First-principles data

## LiAgAl2Se4 (lithium silver aluminum selenide) (I-4)
DFT-PBEsol results
static permittivity: 8.4

## ordered Ge0.5Si0.5O2 (Pmmm)
DFT-PBEsol results
static permittivity: 12.9

## LiGeBiTe3 (P3m1)
DFT (LDA) results
remark: doubtful
static permittivity: 96.2

## RbZnCoH6 (rubidium zinc cobalt hydride) (P312)
DFT-PBEsol results
static permittivity: 10.8